We ran PBE+D3(BJ) on Cd2PCl (P3m1, No. 156) and found that its formation enthalpy is -0.3 eV/atom.
We ran DFT-PBEsol on CdHg4Te5 (Imm2, No. 44) and found that its formation enthalpy is -0.2 eV/atom.
We ran LAK on PbHfCSn (R3m) (remark: doubtful: it includes the strain energy of another functional's geometry) and found that its formation enthalpy is 0.2 eV/atom.
When Fe2RuNi2 (I4mm, No. 107) is calculated with PET-OMat-S (machine-learned potential), the formation enthalpy is 0.1 eV/atom.
When molybdenum monoarsenide (P63/mmc, No. 194) is calculated with DFT (LDA) (remark: doubtful: it includes the strain energy of another functional's geometry), the formation enthalpy is -0.3 eV/atom.
We ran DFT-PBE on LaAgO3 (R-3c, No. 167) (initial space group R-3c) (remark: doubtful: it includes the strain energy of another functional's geometry) and found that its formation enthalpy is -1.7 eV/atom.
When W3VS6Se2 (P3m1, No. 156) is calculated with PBE+D3(BJ), the formation enthalpy is -0.9 eV/atom.
We ran DFT-PBE on Sn5Si3 (P-43m, No. 215) and found that its formation enthalpy is 0.1 eV/atom.
When Ta2SiGe (Pmm2) is calculated with WC (remark: doubtful: it includes the strain energy of another functional's geometry), the formation enthalpy is -0.3 eV/atom.
We ran DFT (r2SCAN) on NaAg7O4 (R-3m, No. 166) and found that its formation enthalpy is -0.3 eV/atom.
We ran DFT-PBE on Ga4PSb3 (Pmm2, No. 25) and found that its formation enthalpy is -0.2 eV/atom.
When rock salt cadmium telluride (Fm-3m, No. 225) is calculated with DFT (r2SCAN) (remark: doubtful: it includes the strain energy of another functional's geometry), the formation enthalpy is -0.4 eV/atom. As measured, CdTe (zincblende, F-43m) has a formation enthalpy of -22.1 kcal/mol.
We ran DFT (r2SCAN) on SnGe2SiO8 (Pmmm, No. 47) (remark: doubtful: it includes the strain energy of another functional's geometry) and found that its formation enthalpy is -2.0 eV/atom.
When Lu2AlGaO6 (Cm) is calculated with DFT-PBEsol, the formation enthalpy is -2.9 eV/atom.
When HfZr2S3Se3 (P3m1, No. 156) is calculated with rev-vdW-DF2, the formation enthalpy is -1.5 eV/atom.
We ran PET-OMat-S (machine-learned potential) on Mg2SbTe2 (P63/mmc, No. 194) (remark: doubtful: it includes the strain energy of another functional's geometry) and found that its formation enthalpy is -0.3 eV/atom.
When WHfS2Se2 (P-6m2, No. 187) is calculated with PBE+D3(BJ), the formation enthalpy is -0.9 eV/atom.
When ZrTiS4 (P-3m1) is calculated with PBE+D3(BJ), the formation enthalpy is -1.5 eV/atom.
When Ba2TiPbO6 (P4/mmm, No. 123) is calculated with DFT-PBE, the formation enthalpy is -2.4 eV/atom.
We ran DFT (LDA) on KHgAs (P63/mmc, No. 194) and found that its formation enthalpy is -0.5 eV/atom.
When PrNi2BGe (Cmcm) is calculated with DFT-PBE, the formation enthalpy is -0.4 eV/atom.
We ran DFT-PBE on PbMnTe2 (C2/m) and found that its formation enthalpy is -0.2 eV/atom.
When W3MoTe8 (Pm, No. 6) is calculated with DFT (r2SCAN) (remark: doubtful: it includes the strain energy of another functional's geometry), the formation enthalpy is -0.2 eV/atom.
We ran optB88-vdW on VPtTe4 (P2/m) (remark: doubtful: it includes the strain energy of another functional's geometry) and found that its formation enthalpy is -0.2 eV/atom.
We ran DFT-PBEsol on VNb2CN2 (P3m1, No. 156) and found that its formation enthalpy is -1.0 eV/atom.
When SnGe3S4 (Pm) is calculated with DFT (LDA), the formation enthalpy is -0.4 eV/atom.
We ran DFT-PBE on CdMgCl4 (C2/m, No. 12) (remark: doubtful: it includes the strain energy of another functional's geometry) and found that its formation enthalpy is -1.5 eV/atom.
When TiPtSi (F-43m, No. 216) is calculated with DFT (r2SCAN), the formation enthalpy is -1.0 eV/atom.
We ran DFT-PBE on Zr2Ni2GeSi3 (Pm, No. 6) and found that its formation enthalpy is -0.4 eV/atom.
We ran MACE-MPA-0 (machine-learned potential) on GeHf2O6 (C222, No. 21) and found that its formation enthalpy is -2.9 eV/atom.
We ran DFT (r2SCAN) on FeCS3 (R-3c, No. 167) (remark: doubtful: it includes the strain energy of another functional's geometry) and found that its formation enthalpy is 0.1 eV/atom.
We ran DFT-PBE on MoWC2 (P3m1, No. 156) and found that its formation enthalpy is 0.4 eV/atom.